Simulation summary

## LuHg3 [Cmcm, no. 63]
PBEsol with the coupling to phonons results
Sommerfeld coefficient γ: 6.20 mJ/(mol K²)